DFT-PBEsol predicts that TaNaO₃ [#161] has a mean electronic relative permittivity of 5.279, a long-wavelength refractive index (mean over directions) of 2.298 and a birefringence (extraordinary less ordinary index) of 0.017.
DFT-PBEsol gives Ga substituting for Si (site 2 of 7) in 21R-SiC [R3m] (4.76% Ga) a theoretical gap between filled and empty levels of 0.000 eV.
DFT-PBEsol predicts that hexagonal MgB₂ (112̄0) (film 4.6 angstroms in thickness) has a density of states within about 0.2 eV of the Fermi level of 0.475 states/eV per atom.
PBE+D3 gives AlZnSrSi₂ (112̄0) [#156] (film 8.3 angstroms in thickness) a work function of 3.97 eV.
DFT-PBE predicts that Fe₂CsSiAs (100) [#107] (film 3.7 angstroms in thickness) has a magnetic moment of 0.86 μB per atom.
DFT-PBE predicts that Hf₂S₃O (001) [#4] (film 6.6 angstroms in thickness) has an electron affinity of 4.25 eV.
DFT (LDA) gives Sn substituting for In (site 2 of 2) in In5BN6 [P31m] (1 in 15) a lattice constant a of 5.800 Å, a lattice constant c of 5.396 Å, a mean distance from the doped site to its 4 nearest neighbours of 2.156 Å and a change in volume per atom of 0.483 %.
DFT-PBEsol gives a nitrogen atom occupying an oxygen lattice site (NO) in PbHgO₃ [#167] (8.33% N substitution) a net spin moment of the cell of 1.048 μB and a largest spin moment on one atom of 0.588 μB.
DFT-HSE06 gives a substitutional arsenic atom (AsC) in a sheet of C (1 of 32 replaced) (remark: doubtful) an ionization energy of 4.80 eV.
rSCAN predicts that scheelite-type ReAgO₄ (001) (film 11.6 angstroms in thickness) (remark: doubtful: it includes the strain energy of another functional's geometry) has a surface energy of 0.29 J/m².
DFT-r2SCAN gives MgSe₂O₅ [#60] (remark: doubtful: it includes the strain energy of another functional's geometry) a formation energy of -1.45 eV per atom.
MS2 predicts that TiO₂ [#154] (remark: doubtful: it includes the strain energy of another functional's geometry) has a formation energy of -2.99 eV per atom. Measurements on TiO2 (phase not stated) find a formation enthalpy of -939.7 kJ/mol (298.15 K).
DFT (LDA) gives Ba2SrCaSn4O12 [I4/mmm] a volume of 13.3 Å³ per atom.
SevenNet-l3i5 (machine-learned potential) predicts that the (100) surface of BaFe2PAs [I4mm] (3.9 Å film) has a surface energy of 1.09 J/m².
B3LYP predicts that Ge3Si3N8 [R-3m] has a theoretical band gap of 4.43 eV.
PBE+D3 predicts that chalcostibite CuSbS₂ (010) (film 3.8 angstroms in thickness) has an electron affinity of 4.17 eV. Experiment gives CuSbS2 (Pnma) an electron affinity of 3.43 eV (XPS).
r2SCAN+rVV10 gives a nanosheet of AsNbS₄ [#8] (1-layer slab) (remark: doubtful) a density of states within about 0.2 eV of the Fermi level of 0.105 states/eV per atom.
PBEsol+U gives a neutral oxygen-site vacancy (VO) (site 2 of 4) in Ti₂HfGeO₈ [#35] (24-atom host supercell) a net spin moment of the cell of 0.000 μB and a largest spin moment on one atom of 0.514 μB.
DFT-PBEsol predicts that a neutral gallium-on-antimony antisite (GaSb) (site 3 of 6) in Al₅GaSb₆ [#6] (24-atom host supercell) has a mean outward shift of the defect site's first shell of neighbours of -0.114 Å and a largest shift of a host atom of 0.128 Å.
DFT-PBEsol predicts that Sn₃SSe₂ (101̄0) [#164] (film 10.8 angstroms in thickness) has an electron affinity of 4.33 eV.
DFT-PBE predicts that half-Heusler BiNiMg (110) [#216] (film 4.4 angstroms in thickness) has a mean distance to the nearest neighbour of 2.538 Å, a distance between the film's outermost nuclei of 2.420 Å and a shortest distance between two atoms of 2.488 Å.
DFT (LDA) predicts that an aluminum atom occupying a tin lattice site (AlSn) in PbSn₃Co₄Nb₄ [#215] (1 of 6 replaced) (remark: doubtful: it includes the strain energy of another functional's geometry) has a substitution energy of 0.68 eV.
PET-OMat-S+D3(BJ) (machine-learned potential) gives Te₇Se₅ [#1] a transverse speed of sound in a polycrystal of 1.509 km/s and an elastic Debye temperature of 163.2 K.
HSE06@PBE gives zinc-blende GaP (110) (film 7.7 angstroms in thickness) a theoretical band gap of 1.88 eV. In the lab, bulk GaP (F-43m) shows a band gap of 2.26 eV (approximate).